First-principles data

[r2SCAN+U] La4Mn6O19 (space group I23): on-site magnetic moment m_Mn = 2.62 μB
[r²SCAN] Ra2NpO2(PO4)2 (space group C2/m): on-site magnetic moment m_Np = 0.80 μB
[r2SCAN+U] Na2CaNpO4 (space group P2/m): on-site magnetic moment m_Np = 2.57 μB
[r2SCAN+U+rVV10] PbFe(TeO3)2 (space group C2/c): on-site magnetic moment m_Fe = 3.32 μB
[r2SCAN+U] RbLa2CoO5 (space group P4/mbm): on-site magnetic moment m_Co = 1.73 μB
[r²SCAN] FePd3 (space group Pmmn): on-site magnetic moment m_Fe = 3.54 μB [experimental value: FePd3 (Cu3Au type, Pm-3m): ordered moment 2.73 μB (for Fe, 300 K, neutron diffraction and magnetization)]
[r2SCAN+U+rVV10] KTl2CrCl6 (space group P2_1/c): on-site magnetic moment m_Cr = 2.73 μB
[r2SCAN+rVV10] UBr2F2 (space group C2/m): on-site magnetic moment m_U = 1.73 μB
[r²SCAN] CsCl-type YbRh: on-site magnetic moment m_Yb = 0.55 μB
[r²SCAN] Hf2Mn3Si (space group P6_3/mmc): on-site magnetic moment m_Hf = -0.29 μB
[r²SCAN] NiGaS2 (space group P-4m2): on-site magnetic moment m_Ni = 0.87 μB, on-site magnetic moment m_S = 0.06 μB
[r²SCAN] EuB3O6 (space group C2/c): on-site magnetic moment m_Eu = 5.97 μB
[r²SCAN] PdPt (space group I4_1/amd): on-site magnetic moment m_Pd = 0.40 μB, on-site magnetic moment m_Pt = 0.56 μB
[r²SCAN] Pd2Pt3Cu (space group P-3m1): on-site magnetic moment m_Pd = 0.31 μB, on-site magnetic moment m_Cu = 0.05 μB
[r2SCAN+U] Ag2NiO3 (space group P-3m1): on-site magnetic moment m_Ag = -0.31 μB, on-site magnetic moment m_Ni = 1.47 μB
[r²SCAN] NbFeP2 (space group Pnma): on-site magnetic moment m_Nb = -0.03 μB, on-site magnetic moment m_Fe = 1.96 μB